DFT results

r²SCAN predicts that Cs2 H3 O8 P1 Se1 [#14] has a mean Bader atomic volume of cesium of 37.0 Å^3, a mean Bader atomic volume of hydrogen of 1.3 Å^3, a mean Bader atomic volume of phosphorus of 3.0 Å^3, a mean Bader atomic volume of selenium of 8.8 Å^3 and a mean Bader atomic volume of oxygen of 19.0 Å^3.
r²SCAN+rVV10 predicts that Cs4 Cu1 K1 O2 S1 [#123] has a mean Bader atomic volume of cesium of 38.5 Å^3, a mean Bader atomic volume of potassium of 21.2 Å^3, a mean Bader atomic volume of copper of 25.6 Å^3, a mean Bader atomic volume of oxygen of 16.4 Å^3 and a mean Bader atomic volume of sulfur of 45.9 Å^3.